[r²SCAN] Ca2MnO4 (Pbam): directional harmonic mean hole mass ⟨1/mh*⟩⁻¹ = 2.224 mₑ, maximum local spin moment = 2.703 μB [lab value: Ca2MnO4 (K2NiF4 type): ordered moment 2 μB (for Mn, neutron diffraction)]